Simulation summary

CdMn₂Ti₃ (P4/mmm) by r²SCAN -> modulus of rigidity (G) 57 GPa, Young's modulus E 150 GPa
Pt₃Ba₄O₉ (P1) by r²SCAN -> modulus of rigidity (G) 41 GPa, Young's modulus E 109 GPa
WHo₃O₇ (C222₁) by r2SCAN+U -> modulus of rigidity (G) 60 GPa, Young's modulus E 159 GPa
CaScBi (I4/mmm) by r²SCAN -> modulus of rigidity (G) 31 GPa, Young's modulus E 76 GPa
TiV2Mn (Immm) by r²SCAN -> modulus of rigidity (G) 48 GPa, Young's modulus E 133 GPa
AgMnVO4 (Pnma) by r2SCAN+U -> modulus of rigidity (G) 35 GPa, Young's modulus E 95 GPa
YRe2SiC (C2/m) by r²SCAN -> modulus of rigidity (G) 88 GPa, Young's modulus E 233 GPa
K2PtBr4 (P4/mmm) by r²SCAN -> modulus of rigidity (G) 7 GPa, Young's modulus E 19 GPa
Ag2HgSiTe2Se2 (C2) by r2SCAN+rVV10 -> modulus of rigidity (G) 12 GPa, Young's modulus E 32 GPa
γ-Nb₄N₃ by r²SCAN -> modulus of rigidity (G) 156 GPa, Young's modulus E 398 GPa
Ta₃ScNa₆Si₆O₂₄ (P1) by r²SCAN -> modulus of rigidity (G) 63 GPa, Young's modulus E 157 GPa
ScTe (Fm-3m) by r2SCAN+rVV10 -> modulus of rigidity (G) 34 GPa, Young's modulus E 87 GPa
Mn₂DySi₂ (I4/mmm) by r²SCAN -> modulus of rigidity (G) 90 GPa, Young's modulus E 220 GPa
In₃ScS₆ (R3) by r2SCAN+rVV10 -> modulus of rigidity (G) 30 GPa, Young's modulus E 81 GPa
Sr5Ge3 (I4/mcm) by r²SCAN -> modulus of rigidity (G) 23 GPa, Young's modulus E 55 GPa
BaAgIn6 (P4/mmm) by r²SCAN -> modulus of rigidity (G) 20 GPa, Young's modulus E 52 GPa